Computed values

Mo2Si5C7 (R3m), +1% isotropic strain within the (0001) plane by PBEsol => density of states within about 0.4 eV of the Fermi level 0.265 states/eV per atom, energy relative to the unstrained cell 3.028 meV/atom, mean in-plane stress, positive in tension 4.479 GPa
TaV2WO8 (Cmm2), same cell size and shape as TaNb2WO8 by RPBE => density of states within about 0.4 eV of the Fermi level 0.382 states/eV per atom, spin polarisation near the Fermi level 37.00 %, largest spin moment on one atom 1.699 μB
aluminum (R-3m) by r2SCAN => density of states within about 0.4 eV of the Fermi level 0.203 states/eV per atom
TaNbSe5 (Cmcm) by r2SCAN => density of states within about 0.4 eV of the Fermi level 0.479 states/eV per atom
HfZr3Cu2 (P2/m), [001], [010] shear strain component = +3% by PBE => density of states within about 0.4 eV of the Fermi level 0.691 states/eV per atom, energy relative to the unstrained cell 3.283 meV/atom, shear stress 1.849 GPa
cadmium oxide (P3221), same cell size and shape as HgO by LDA (remark: doubtful) => density of states within about 0.4 eV of the Fermi level 0.059 states/eV per atom
V3NbS4Se4 (P-6m2) by PBE => density of states within about 0.4 eV of the Fermi level 0.474 states/eV per atom, spin polarisation near the Fermi level -10.79 %, largest spin moment on one atom 1.088 μB
Hf2TiNb4N7 (Imm2), +2.25% shear strain between [100] and [001] by MS2 => density of states within about 0.4 eV of the Fermi level 0.403 states/eV per atom